Computed values

Within RPBE, substitutional Al on Si sites at the (110) twin boundary of MnP-type NiSi (A = 0.68 nm² per solute) (remark: not checked against measurements) is found to have a lowest segregation energy, referenced to a substitutional site in bulk NiSi (negative values favour segregation) of -0.29 eV.